Simulation summary

crystal & case & method & remark & result \\
\hline
model SiOCH: methylated a-SiO2, 2.8 Si-CH3 nm⁻², 1.4 OH nm⁻² & reaction Si(NCO)4 → SiC4N4O4(CH3)* (in which the surface's Si-C bond parts, with what it took from the surface in brackets), 1.45 nm² cell & optB88-vdW//r²SCAN+rVV10 & not checked against measurements; one patch of a glass that a learned potential made; the slab may have a lower form & reaction energy to the adsorbed products, relative to the separated reactants -1.22 eV \\
a-Si3N4 with 4.3 NH2/nm² and 4.3 NH/nm² & reaction [C9H21NO3Si]H* + HfCl4 → [C9H21NO3Si]HfCl3* + HCl at a full inhibitor layer of (3-aminopropyl)triethoxysilane (bound by APTES → SiC9H22NO3* + H*; 1.7 per nm²), less one molecule per cell,, 1.16 nm² cell & optB88-vdW//r²SCAN+rVV10 & not checked against measurements; its edge-sharing tetrahedra may be unusually reactive; one patch of a glass that a learned potential made; the slab has a lower form & ΔE, separated reactants → separated products -0.24 eV \\